First-principles data

Within optPBE-vdW, cobalt on the iron site in D019 Fe3Ga in #194 (1 in 18) (remark: doubtful: it includes the strain energy of another functional's geometry) is found to have a substitution energy E_sub of -0.1 eV.